DFT results

Th2CP (space group R-3m) / r²SCAN / permittivity at 633 nm (ε1) 6.2 / permittivity at 633 nm (ε2) 9.0
Sr3TlBi2 (space group Immm) / r²SCAN+rVV10 / permittivity at 633 nm (ε1) 7.1 / permittivity at 633 nm (ε2) 25
ZrRhPdZn (space group I-4m2) / r²SCAN / permittivity at 633 nm (ε1) 3.7 / permittivity at 633 nm (ε2) 22
BaAu10Sb (space group Pmmm) / r²SCAN / permittivity at 633 nm (ε1) -6.6 / permittivity at 633 nm (ε2) 17
LiSmSn (space group P63mc) / r²SCAN / permittivity at 633 nm (ε1) 1.6 / permittivity at 633 nm (ε2) 20
CeRh2As2 (space group P4/nmm) / r²SCAN / permittivity at 633 nm (ε1) -0.24 / permittivity at 633 nm (ε2) 16
Sr2Pd2GaAl (space group Ibam) / r²SCAN / permittivity at 633 nm (ε1) -6.3 / permittivity at 633 nm (ε2) 15
Hf2Pd9In (space group P4/mmm) / r²SCAN / permittivity at 633 nm (ε1) 14 / permittivity at 633 nm (ε2) 37